| compound | symmetry | case | functional | remark | result |
|---|---|---|---|---|---|
| Zr4Cu3 | I4/mmm | (101) surface, 12.7 Å film | vdW-DF3-opt1 | - | electronic DOS in a window of about ±0.2 eV centered on the Fermi energy 0.861 states/eV per atom |
| hexagonal CoGa3Ti2 | P63/mmc | (10-10) surface, film thickness 4.3 Å | PBEsol | - | electronic DOS in a window of about ±0.2 eV centered on the Fermi energy 1.044 states/eV per atom; spin polarization around the Fermi energy 2.93 %; largest atomic spin magnetic moment 0.604 Bohr magnetons |
| tetragonal Mn8Si | I4/mmm | (110) surface, film thickness 20.8 Å | PBEsol | doubtful | electronic DOS in a window of about ±0.2 eV centered on the Fermi energy 1.126 states/eV per atom; spin polarization around the Fermi energy -1.05 %; largest atomic spin magnetic moment 2.637 Bohr magnetons |
| trigonal CS2V2 | P-3m1 | - | rMS-RPBEl | - | electronic DOS in a window of about ±0.2 eV centered on the Fermi energy 0.306 states/eV per atom |
| cubic BiIrSc | F-43m | (110) surface, film thickness 6.8 Å | r2SCAN | - | electronic DOS in a window of about ±0.2 eV centered on the Fermi energy 0.929 states/eV per atom |
| Ca2MgPt2 | - | (100) slab, thickness of about 9 Å, with substitution of the outermost Ca by Ba | HSE06 | doubtful | electronic DOS in a window of about ±0.2 eV centered on the Fermi energy 0.397 states/eV per atom |
| monoclinic Mn2Ti7 | C2/m | - | LDA | - | electronic DOS in a window of about ±0.2 eV centered on the Fermi energy 1.082 states/eV per atom |
| trigonal AgCu2Ru | P3m1 | - | BEEF-vdW | - | electronic DOS in a window of about ±0.2 eV centered on the Fermi energy 0.747 states/eV per atom; average band velocity magnitude at E_F 4.484 10⁵ m/s; spin polarization around the Fermi energy 4.31 %; largest atomic spin magnetic moment 0.444 Bohr magnetons |
| monoclinic Br6IrK2 | C2/m | (001) surface, film thickness 5.9 Å | PBEsol+SOC | - | electronic DOS in a window of about ±0.2 eV centered on the Fermi energy 0.506 states/eV per atom; largest atomic spin magnetic moment 0.140 Bohr magnetons; magnitude of the largest atomic orbital magnetic moment 0.209 Bohr magnetons |
| orthorhombic ordered Ba0.5Sr0.5Al | Cmcm | - | PBEsol | - | electronic DOS in a window of about ±0.2 eV centered on the Fermi energy 0.688 states/eV per atom |
| NaReF6 | Fm-3m | (001) surface, 12.6 Å film | PBEsol | - | electronic DOS in a window of about ±0.2 eV centered on the Fermi energy 0.943 states/eV per atom; spin polarization around the Fermi energy 100 %; largest atomic spin magnetic moment 1.124 Bohr magnetons |
| NiPdSn | - | (010) slab, roughly 9 angstroms thick, using the ordered phase's crystallographic axes, outermost palladium atoms replaced by gold | vdW-DF-cx | - | electronic DOS in a window of about ±0.2 eV centered on the Fermi energy 0.462 states/eV per atom |
| tetragonal PdSn2SrZn | P4/nmm | - | r2SCAN | - | electronic DOS in a window of about ±0.2 eV centered on the Fermi energy 0.383 states/eV per atom |
| CoGe | Pnma | (001) surface, 12.1 Å film | r²SCAN+rVV10 | - | electronic DOS in a window of about ±0.2 eV centered on the Fermi energy 0.721 states/eV per atom |
| rhombohedral Ca8Pd6Sr | R-3 | (0001) surface, film thickness 12.0 Å | PBEsol | - | electronic DOS in a window of about ±0.2 eV centered on the Fermi energy 0.458 states/eV per atom |
| tetragonal AgHfPd2 | P4/mmm | (110) surface, film thickness 4.8 Å | r2SCAN | - | electronic DOS in a window of about ±0.2 eV centered on the Fermi energy 0.420 states/eV per atom |
| delafossite CoO2Pd | - | (11-20) surface, film thickness 4.2 Å | PBEsol | - | electronic DOS in a window of about ±0.2 eV centered on the Fermi energy 0.827 states/eV per atom; spin polarization around the Fermi energy -32.73 %; largest atomic spin magnetic moment 1.534 Bohr magnetons |
| tetragonal AuIn4Pd | P4/mmm | (101) surface, film thickness 14.9 Å | vdW-DF3-opt2 | - | electronic DOS in a window of about ±0.2 eV centered on the Fermi energy 0.435 states/eV per atom |
| tetragonal Ag4Ca5Zn | P4/mmm | (110) surface, film thickness 5.2 Å | r2SCAN | doubtful | electronic DOS in a window of about ±0.2 eV centered on the Fermi energy 0.794 states/eV per atom |
| orthorhombic B3FeMn | Cmcm | (001) surface, film thickness 7.4 Å | HSE06 | - | electronic DOS in a window of about ±0.2 eV centered on the Fermi energy 0.194 states/eV per atom; spin polarization around the Fermi energy 8.34 %; largest atomic spin magnetic moment 3.381 Bohr magnetons |
| tetragonal ordered NbW0.2Mo0.8 | P4/mmm | - | rev-vdW-DF2 | doubtful | electronic DOS in a window of about ±0.2 eV centered on the Fermi energy 0.650 states/eV per atom |
| U2Ni2In | P4/mbm | (100) surface, 7.4 Å film | r2SCAN | doubtful: the cell isn't fully relaxed | electronic DOS in a window of about ±0.2 eV centered on the Fermi energy 1.120 states/eV per atom; spin polarization around the Fermi energy 43.43 %; largest atomic spin magnetic moment 2.568 Bohr magnetons |
| Nb2CN | P3m1 | (11-20) surface, 4.6 Å film | r²SCAN+SOC | - | electronic DOS in a window of about ±0.2 eV centered on the Fermi energy 0.473 states/eV per atom |
| rhombohedral AgCuZn2 | R-3m | (11-20) surface, film thickness 8.2 Å | SOGGA | doubtful | electronic DOS in a window of about ±0.2 eV centered on the Fermi energy 0.300 states/eV per atom |